DFT results

[r2SCAN+U] MgMnF4 (P21/c): energy separation to the next valence band of the same spin = 0.00 eV